Simulation summary

Pb3CdSe4 (space group I4/mmm) by LDA → V/N 26.0 Å³/atom
Y3CuAg2Sn3 (space group P-62m), on the lattice of Y3CuAg2Al3 by r2SCAN → calculated VBM–CBM gap 0.00 eV
Ba2ZrSTe2Se (space group Immm) by r2SCAN → V/N 33.1 Å³/atom
AlBSb2 (space group R3m) by PBEsol → V/N 23.3 Å³/atom